When half-Heusler LiZnAs is calculated with PET-OMat-S+D3(BJ) (machine-learned potential), the bulk modulus is 57 GPa.